DFT (PBEsol) gives substitutional Fe on the Ir site (Fe_Ir) (site 2 of 2) in Zr4MoIr3 (I4/mmm) (1-in-12 replacement) an average DOS within approximately ±0.4 eV of the Fermi level of 0.480 states/eV per atom, a spin polarization near E_F of 4.70 %, a total magnetic moment per cell of 0.572 μB and a largest atomic spin magnetic moment of 1.044 μB.

optPBE-vdW gives a neutral Si vacancy (next to 5 Fe and 3 Mn) in MnFeSi (P3m1) (36-atom cell, from the pure elements) (remark: not the ground state; doubtful: it includes the strain energy of another functional's geometry) an E_form of 4.25 eV.

DFT (LDA) predicts that NiCu3 (P-6m2) has a magnetization M of 0.00 μB per atom.

DFT (r2SCAN) predicts that the neutral N vacancy (Vac_N) (next to 3 V and 3 Zr) in HfZr2V2N5 (R-3m) (40-atom cell, μ_i = μ_i(pure element)) (remark: doubtful) has an E_form of 1.05 eV.

DFT (PBEsol) predicts that a (001)-oriented V2Rh3 surface (Immm) (6.9 Å thick film) has a surface formation energy of 2.50 J m-2.

SG4 predicts that a (100)-oriented Pt8Al surface (I4/mmm) (12.4 Å thick film) (remark: doubtful: it includes the strain energy of another functional's geometry) has a surface formation energy of 2.51 J m-2.

hybrid DFT (HSE06) gives substitutional Al on the Ni site (Al_Ni) in CuAl2-type Ta2Ni (I4/mcm) (1-in-8 replacement) a ΔE_sub of 0.23 eV.

BEEF-vdW gives substitutional Ga on the Zn site (Ga_Zn) in ScPt6Zn (P4/mmm) (1-in-4 replacement) an average DOS within approximately ±0.4 eV of the Fermi level of 0.712 states/eV per atom.

MACE-MPA-0 (machine-learned potential) predicts that NbRhNi2 (P4/mmm) has a V/N of 13.4 Å^3/atom.

DFT (LDA) predicts that a (110)-oriented Mn4FeNi5 surface (C2/m) (7.7 Å thick film) has a work function Φ of 4.27 eV.

PET-OMat-S (machine-learned potential) predicts that the neutral Hg vacancy (V_Hg) in CdHgGeSe4 (I-4) (35-atom cell, μ_i = μ_i(pure element)) has an E_form of 1.98 eV.

optPBE-vdW predicts that Sn4SiGe5 (Cm) has an average DOS within approximately ±0.4 eV of the Fermi level of 0.091 states/eV per atom.